First-principles data

1. Na2CdH4 (Ama2): r²SCAN calculated smallest valence-to-conduction band separation at the same k-point 4.05 eV